DFT results

MgGeZnSe3 in P3m1, #156, cell parameters taken from MgSnZnSe3 by DFT-PBEsol (remark: doubtful: the gap is so narrow that the bands may be crossed or inverted) -> calculated band gap 0.1 eV
CuCPS in R3m by r2SCANh -> calculated band gap 1.4 eV
LiO2Br in Cmcm, #63 by DD-RSH-CAM -> calculated band gap 4.7 eV
Nb5Mn in P4/mmm, #123 by DFT (r2SCAN) -> calculated band gap 0.0 eV
La2Fe2CoPtB4 in C222, +1.5% uniaxial strain along [001], other dimensions held by hybrid DFT (HSE06) -> calculated band gap 0.0 eV
TaS3 in P21/m, #11 by HSE06+D3(BJ) (remark: doubtful: a missing or small moment may come from starting with too little spin, or none) -> calculated band gap 0.0 eV [measured: TaS3 (orthorhombic, C2221): band gap 0.14 eV (Peierls (CDW) gap, low-temperature state below 215 K, resistivity vs temperature)]
CsTmS2 in R-3m, #166, under biaxial strain of +2% in the (0001) plane by r2SCANh -> calculated band gap 0.0 eV
Pb2RuTaO6 in P4/mmm, #123, under biaxial strain of -2% in the (110) plane by DFT-PBEsol -> calculated band gap 0.0 eV